[PET-OMat-S (machine-learned potential)] ordered Ta0.25Nb0.75Co2 (R3m, rhombohedral): G_VRH = 113.0 GPa, isotropic Young's modulus in the Voigt–Reuss–Hill (VRH) scheme = 286.7 GPa, C11 = 365.5 GPa, C12 = 132.7 GPa, C13 = 121.6 GPa, C33 = 377.0 GPa
[LAK] AlLiS2 (R3m, rhombohedral) (remark: doubtful): m_h* (harmonic average over directions) = 0.974 m₀
[GW (G0W0 from PBE)] Zn4SSe2Te (P3m1), +0.8% biaxial strain in the (0001) plane: calculated minimum vertical band gap = 1.230 eV
[DFT (PBEsol)] zinc-blende Si0.5Ge0.5 (F-43m, cubic): average electron effective mass = 0.27 m₀
[EAM (force field)] Ni3PdCo2Fe2 (Pmm2, orthorhombic), ε_biax = +3% in the (001) plane: E_strain = 5.799 meV per atom, average in-plane stress (σ_xx + σ_yy)/2 (tensile > 0) = 1.948 GPa
[vdW-DF-C09] GaIn2Se4 (P3m1, trigonal): mean density of states in a window of roughly ±0.2 eV centred on E_F = 0.439 states/eV per atom
[r2SCAN+D3(BJ)] ordered GaSe0.625S0.375 (P3m1, trigonal), +1% equibiaxial strain in (0001), other strain components zero: avg. NN distance r_NN = 2.414 Å, minimum first-shell distance around Se = 2.447 Å, d_max from Se to its first coordination shell = 2.449 Å
[DFT (PBEsol)] NiPt2Co6Fe5 (P4mm, tetragonal), +1.5% strain applied along the [110] axis: average Poisson strain = -0.488 %
[PET-MAD-S 1.6 (machine-learned potential)] Pb3Zn2SeTe4 (C2/m): G_VRH = 15.08 GPa, isotropic Young's modulus in the Voigt–Reuss–Hill (VRH) scheme = 37.78 GPa, ν (Hill average) = 0.253, longitudinal sound velocity v_l (polycrystalline) = 2.575 km s⁻¹, polycrystalline shear wave velocity = 1.480 km s⁻¹, Debye temperature (elastic) = 153.6 K
[DFT (PBE)] AgCd2CCl (P4/mmm), +1.5% shear strain between [100] and [001]: calculated minimum vertical band gap = 0.682 eV
[DFT-LDA] Ni2GeSi (Pmm2): mean density of states in a window of roughly ±0.2 eV centred on E_F = 0.322 states/eV per atom, mean Fermi speed = 5.740 10⁵ m/s
[PET-OMat-S (machine-learned potential)] GaCuSSe (Cc, monoclinic), ε_biax = +1.5% in the (001) plane: cell volume per atom = 21.0 Å3/atom
[rSCAN] MoTi3S2Se6 (P3m1, trigonal): mean density of states in a window of roughly ±0.4 eV centred on E_F = 0.208 states/eV per atom
[DFT-LDA] ordered In0.75Al0.25N (Cm, monoclinic): cell volume per atom = 13.9 Å3/atom
[DFT (PBEsol)] Ni4N (P-43m, cubic), ε_biax = +2% in the (001) plane: cell volume per atom = 10.3 Å3/atom
[PET-OMAD-S (machine-learned potential)] In7P2As5 (R3m): cell volume per atom = 27.4 Å3/atom
[BLYP] Ni2PdRuGe4 (Pm, monoclinic), ε_biax = +1% in the (001) plane: mean density of states in a window of roughly ±0.2 eV centred on E_F = 0.543 states/eV per atom, E_strain = 1.652 meV per atom, average in-plane stress (σ_xx + σ_yy)/2 (tensile > 0) = 1.349 GPa
[DFT (PBEsol)] NbTa2Si6 (C222, orthorhombic): cell volume per atom = 14.3 Å3/atom
[DFT (PBE)] ordered MnS0.5Te0.5 (P-6m2, hexagonal), [11-20]–[0001] shear strain: +1.2% (remark: doubtful): mean density of states in a window of roughly ±0.2 eV centred on E_F = 0.138 states/eV per atom
[r2SCAN+D3(BJ)] Mo3TaS7Te (Cm, monoclinic): calculated band gap E_g = 0.00 eV
[AM05] NiPtTe2 (R3m, rhombohedral), +1.6% equibiaxial strain in (0001), other strain components zero: mean density of states in a window of roughly ±0.2 eV centred on E_F = 0.520 states/eV per atom, mean Fermi speed = 6.611 10⁵ m/s
[DFT (PBE)] Ti2CoMgO6 (R3, rhombohedral), +1.2% strain applied along the [1-100] axis: maximum spin magnetic moment on a single atom = 2.488 μ_B, E_strain = 0.864 meV per atom, axial stress under uniaxial loading (tensile positive) = 2.504 GPa
[DFT (PBEsol)] Ag2GaAlO4 (P-3m1): ΔE_f = -1.69 eV/atom
[PBE+rVV10L] FeB-type TiSi (Pnma, orthorhombic): cell volume per atom = 14.8 Å3/atom
[DFT (PBE)] ZnHg3SeTe3 (P4/mmm) (remark: doubtful): mean density of states in a window of roughly ±0.2 eV centred on E_F = 0.482 states/eV per atom
[DFT (PBE)] MoTa3O6 (R3, rhombohedral): mean density of states in a window of roughly ±0.2 eV centred on E_F = 0.534 states/eV per atom
[r2SCAN+rVV10] GeTe, sheet: ionization energy = 4.05 eV
[hybrid DFT (HSE06)] In2AlAs3 (P3m1): calculated minimum vertical band gap = 0.664 eV
[PET-OMAD-S (machine-learned potential)] 8H-ZnS, +1.6% equibiaxial strain in (0001), other strain components zero: E_strain = 5.409 meV per atom, average in-plane stress (σ_xx + σ_yy)/2 (tensile > 0) = 2.723 GPa
[HSEsol] TiSrBaO4 (I4mm, tetragonal): calculated band gap E_g = 3.35 eV
[optB88-vdW] GaInHgTe4 (Aem2, orthorhombic) (remark: doubtful: the gap is so narrow that the bands may be inverted): m_h* (harmonic average over directions) = 0.481 m₀
[DFT (PBE)] Pd3Co5Si2Ge2 (Pmm2, orthorhombic): ΔE_f = -0.26 eV/atom